Simulation summary

With HSE, we obtain for the neutral Au vacancy (VAu) in LaHfAu2Ga2 intermetallic [No. 38] (24-atom supercell) (remark: doubtful: the average over energy may be far from the value at the Fermi level itself, and can even change the other way) a density of states N(E) averaged over approximately EF ± 0.4 eV of 0.535 states/eV per atom.
Calculations on the (11-20) surface plane of MgSnF6 (magnesium tin fluoride) [No. 148] (5.3 Å thin film) with HSE yield a mean nearest-neighbor separation of 1.914 Å, a geometric slab thickness excluding atomic radii of 6.090 Å and a shortest nearest-neighbor distance of 1.867 Å.
With MEAM (force field), we obtain for Ti4Co3 intermetallic [No. 176] an atomic volume of 13 Å³ per atom.
Calculations on a neutral Ga interstitial in Ga3Al3As4Sb2 [Pmm2] (24-atom cell, from the pure elements) with HSE (remark: doubtful: it includes the strain energy of another functional's geometry) yield an E_form of 2.6 eV.
With HSE, we obtain for the (100) surface plane of Cd3Hg2S5 (cadmium mercury sulfide) [No. 44] (8.3 Å thin film) a computed band gap Eg of 2.2 eV.
Calculations on Cs2CdTe2 (cesium cadmium telluride) [No. 72] with HSE yield an E_form of -1.0 eV/atom.
With r²SCAN, we obtain for perovskite NaOsO3(100) surface (8.0 Å thin film) a density of states N(E) averaged over approximately EF ± 0.4 eV of 0.575 states/eV per atom.
Calculations on the neutral Rh self-interstitial (Rh_i) in LaRh2P2 (lanthanum rhodium phosphide) [No. 154] (pure-element reservoirs, 30-atom supercell) with GGA-PBEsol yield an E_form of 0.3 eV.
Calculations on Rb2MgClBr3(100) surface [No. 71] (7.5 Å thin film) with GGA-PBEsol yield an EA of 2.1 eV.
With EAM (force field), we obtain for MgPt5Pd2 intermetallic [No. 139] a second-order elastic constant C44 of 70.11 GPa, a Poisson's ratio (Hill) of 0.393, a longitudinal wave velocity of the polycrystalline aggregate of 4.311 km/s, a S-wave velocity of the polycrystalline material of 1.810 km/s and an elastic Debye temperature θD of 246.0 K.
Calculations on Cs8AgAuBr6 (cesium silver gold bromide) [No. 71] with HSE yield a theoretical density of 3.762 g cm⁻³, a mean nearest-neighbor separation of 3.679 Å, an a-axis lattice constant of 10.47 Å, a cell length b of 10.50 Å, a c of 14.83 Å and an average bond length from Au to its 6 closest atoms of 3.731 Å.
Calculations on Au on the Ru site (AuRu) in RuPdGa2 intermetallic [No. 225] (on 1 of 8 sublattice sites) with LDA (remark: doubtful: it includes the strain energy of another functional's geometry) yield a substitution energy of 0.9 eV.
With r²SCAN, we obtain for Ge4Sn4SeSTe6 [No. 107] a CBM effective mass of 0.22 m_e.
Calculations on Te on the As site (TeAs) (site 3 of 5) in In3Al3PAs5 [No. 6] (on 1 of 10 sublattice sites) with r²SCAN (remark: doubtful) yield a substitution energy of 1.1 eV.
Calculations on the (100) surface plane of PuMn2Si2 (plutonium manganese silicide) [No. 139] (7.6 Å thin film) with PBEsol+SOC yield a density of states N(E) averaged over approximately EF ± 0.2 eV of 1.604 states/eV per atom, a maximum site-projected spin moment of 4.715 μB and a maximum on-site orbital magnetic moment (absolute value) of 2.841 μB.
Calculations on Cl substituting for Br (next to 5 Cs and 1 Rb) in Cs3RbBr4 [Cmmm] (1 in 16) with HSEsol yield a computed widest DOS gap near the Fermi level EF of 5.291 eV and a computed occupied-unoccupied gap of 5.291 eV.
Calculations on Y on the La site (YLa) in LaAg2Al3 intermetallic [No. 191] (on 1 of 9 sublattice sites) with r2SCAN-L (remark: doubtful: it includes the strain energy of another functional's geometry) yield a substitution energy of 0.5 eV.
With r²SCAN, we obtain for Pb on the Ag site (PbAg) (14-fold site) in SrAg6Sn2 intermetallic [No. 123] (on 1 of 24 sublattice sites) a substitution energy of 0.6 eV.
With PET-MAD-S 1.6 (machine-learned potential), we obtain for the (010) surface plane of Mg6InBi5 intermetallic [No. 2] (19.6 Å thin film) a surface energy of 0.4 J/m².
With r²SCAN, we obtain for the neutral I vacancy (VI) (site 1 of 4) in TlAlI4 (thallium aluminum iodide) [No. 14] (24-atom supercell) a computed widest DOS gap near the Fermi level EF of 1.555 eV and a computed occupied-unoccupied gap of 1.555 eV.
With HSE, we obtain for PbFe2HfO6 (lead iron hafnium oxide) [No. 31] (remark: not the ground state) an atomic volume of 12 Å³ per atom.
With HSE, we obtain for Nb substituting for Ti in MgTiTa2O8 [C2] (1 in 4) a computed widest DOS gap near the Fermi level EF of 3.063 eV, a computed occupied-unoccupied gap of 1.363 eV and a net magnetic moment of the simulation cell (spin only) of 1 μB.
Calculations on SrCuO2 [Cmcm] with MACE-MPA-0 (machine-learned potential) yield an atomic volume of 15 Å³ per atom.
With PET-MAD-S 1.6 (machine-learned potential), we obtain for Ti4BiSb3 (titanium bismuth antimonide) [No. 146] a S-wave velocity of the polycrystalline material of 2.514 km/s and an elastic Debye temperature θD of 305.5 K.
With r2SCAN+SOC, we obtain for the (100) surface plane of InAl4N5 (indium aluminum nitride) [No. 82] (3.5 Å thin film) a surface energy of 3.4 J/m².
Calculations on Nb on the Ta site (NbTa) in TaCoNiAl intermetallic [No. 216] (on 1 of 8 sublattice sites) with PBEsol+DMFT yield a largest long-lived d-shell local moment in the paramagnetic state of 0.388 μB and a largest instantaneous d-shell magnetic moment of 1.717 μB.
With GGA-PBEsol, we obtain for AgSb (silver antimonide) [No. 11] an a-axis lattice constant of 3.981 Å, a cell length b of 4.209 Å, a c of 5.570 Å, a theoretical density of 8.732 g cm⁻³, a mean nearest-neighbor separation of 2.820 Å and an average bond length from Ag to its 9 closest atoms of 2.940 Å.
With HSE, we obtain for Nb2Sb12Te21 [P1] (close pair) a net magnetic moment of the simulation cell (spin only) of 2 μB and a maximum site-projected spin moment of 1.029 μB.
With GGA-PBEsol, we obtain for Mn2Al3Ga3 intermetallic [No. 21] an atomic volume of 14 Å³ per atom.
Calculations on CuBSSe [No. 24] with DD-r2SCANH yield a computed widest DOS gap near the Fermi level EF of 2.618 eV and a computed occupied-unoccupied gap of 2.618 eV.
Calculations on the (100) surface plane of K2NaCdF6 (potassium sodium cadmium fluoride) [No. 87] (6.0 Å thin film) with GGA-PBEsol yield a work function φ of 7.6 eV.
With WC, we obtain for Zr4GaAl intermetallic [No. 124] a density of states N(E) averaged over approximately EF ± 0.4 eV of 1.188 states/eV per atom.